Calculated properties

[r²SCAN] CaRuO4 in I41/amd, La substituting for Ca, 1 in 6 (remark: doubtful): substitution energy = -1.51 eV
[SOGGA11] Ti2TaAlC2 in #164, Si replacing C (Si_{C}) (next to 3 Ta and 3 Ti), 1 of 16 replaced: substitution energy = 4.12 eV
[GGA-PBEsol] AgCu2 in #227, Au replacing Ag (Au_{Ag}), 1 of 8 replaced: substitution energy = -0.20 eV
[r²SCAN+rVV10] Cd7Se2Te5 in #160, Hg replacing Cd (Hg_{Cd}) (site 4 of 7), 1 of 21 replaced (remark: doubtful: it includes the strain energy of another functional's geometry): substitution energy = 0.93 eV
[r²SCAN] InAlP2 in #6, Cd replacing In (Cd_{In}) (site 3 of 3), 1 of 6 replaced: substitution energy = 1.27 eV
[GGA-PBEsol] Au5Ga2Ge2 in #12, Cd replacing Ga (Cd_{Ga}), 1 of 6 replaced: substitution energy = 0.11 eV
[HSE] Ba2P in #64, Sr replacing Ba (Sr_{Ba}), 1 of 16 replaced (remark: doubtful: the cells may differ in a second way, such as a distortion that only some of them made, so their differences needn't come from the stated change): substitution energy = 0.06 eV
[BEEF-vdW] TaAs in I41md, W substituting for As, 1 in 18 (remark: doubtful: it includes the strain energy of another functional's geometry): substitution energy = 3.97 eV
[SevenNet-l3i5 (machine-learned potential)] MgSc5Zn4 in #123, Zr replacing Sc (Zr_{Sc}) (site 3 of 3), 1 of 20 replaced: substitution energy = 0.32 eV
[GGA-PBEsol] CsRbCd2Sb2 in #164, Ge replacing Sb (Ge_{Sb}), 1 of 8 replaced: substitution energy = 1.28 eV
[r²SCAN+rVV10] Cu2CoSiO5 in #12, In replacing Co (In_{Co}), 1 of 4 replaced (remark: doubtful: it includes the strain energy of another functional's geometry): substitution energy = -0.88 eV
[GGA-PBEsol] BeAg2GeSe4 in #82, Br replacing Se (Br_{Se}), 1 of 16 replaced: substitution energy = 0.31 eV